DFT results

Q: What does HSE06 give for tetragonal CsAl2TaO6 [I41/a]?
A: The static dielectric constant is 7.3.

Q: What does r2SCANh give for monoclinic InAlTe3 [Cc]?
A: The static dielectric constant is 10.6.

Q: What does r2SCAN+rVV10, with HSE06's ε∞ give for orthorhombic BeFeF4 [Cmcm]?
A: The static dielectric constant is 5.3.

Task: estimate the HSE06 result for monoclinic GaAlO3 [C2/m].
Answer: static dielectric constant 9.5

Task: estimate the HSEsol result for monoclinic BaAl4Se7 [Pc].
Answer: static dielectric constant 12.7

Task: estimate the r2SCANh result for trigonal BaTaNbO6 [P3].
Answer: static dielectric constant 16.0

Task: estimate the r2SCAN+U, with HSE06's ε∞ result for Gd2CuTiO6 [P21/m].
Answer: static dielectric constant 31.2

Task: estimate the r2SCANh result for triclinic KLi3Lu4Si4O16 [P1].
Answer: static dielectric constant 11.9

Q: What does r2SCAN+rVV10 give for Pb4MgSeS4 [I4/m]?
A: The static dielectric constant is 86.0.

Task: estimate the r2SCAN0 result for orthorhombic Na4Hf3O7(O2) [P212121].
Answer: static dielectric constant 15.0

Task: estimate the HSE06 result for TlPaO3 [Pm-3m].
Answer: static dielectric constant 39.5

Task: estimate the HSE06 result for rhombohedral TiNb3O6 [R-3].
Answer: static dielectric constant 19.0

Q: What does r2SCANh give for tetragonal BeZnP4 [P41]?
A: The static dielectric constant is 8.9.

Task: estimate the r2SCAN result for triclinic Li5Ti4Nb5SiO25 [P1].
Answer: static dielectric constant 32.3

Q: What does HSE06 give for monoclinic SrCdTaN3 [Cc]?
A: The static dielectric constant is 11.9.

Q: What does r2SCAN give for monoclinic K2Be2Si3O9 [P21/c]?
A: The static dielectric constant is 5.6.

Q: What does r2SCANh give for chalcopyrite In0.5Al0.5As?
A: The static dielectric constant is 11.8.

Task: estimate the r2SCAN+U, with HSE06's ε∞ result for monoclinic CaGdTiMoO6 [P21].
Answer: static dielectric constant 29.6

Task: estimate the r2SCANh result for KLiSn2Te3 [P63mc].
Answer: static dielectric constant 38.5

Q: What does HSE06 give for YTiRuO6 [C2/m]?
A: The static dielectric constant is 30.9.

Task: estimate the r2SCAN+U result for triclinic TiWO5 [P-1].
Answer: static dielectric constant 37.8

Task: estimate the r2SCANh result for wurtsalt ZnZrN2 [P3m1].
Answer: static dielectric constant 34.5

Q: What does r2SCAN+U, with HSE06's ε∞ give for triclinic Na4Li2Fe3(PO4)4 [P-1]?
A: The static dielectric constant is 14.2.

Q: What does B3LYP give for triclinic Li5Al3B2Te10 [P1]?
A: The static dielectric constant is 8.2.